WC run on FeAlPb [I4mm] finished: magnetic moment per atom = 0.51 μB/atom